DFT results

1. (101)-oriented α-cristobalite SiO₂ with surface Si–H species at an areal density of 4.9 nm⁻², reaction Si-H* + SiMe3(NMe2) → Si-SiMe3* + HNMe2 (SiMe3(NMe2) = (dimethylamino)trimethylsilane), in-plane cell area 1.63 nm²: r²SCAN+rVV10 transition-state Bader charge of the reacting H atom 0.43 e, transition-state Bader charge of the reacting N atom -1.30 e
2. InGaZnO₄ in the amorphous phase, Zn atom (bonded to 4 O; 2.70 Å from the defect) at interstitial H (charge -1; as H on metal; nearest metals Zn at 1.7 Å, In at 1.9 Å, Zn at 2.7 Å, In at 2.9 Å and Ga at 3.3 Å): LAK on r²SCAN geometries (remark: such values missed their lab check; a learned potential made the glass; usually not the lowest form at this charge; includes a lasting rearrangement of the glass) nuclear quadrupole coupling constant C_Q of ⁶⁷Zn -15.4 MHz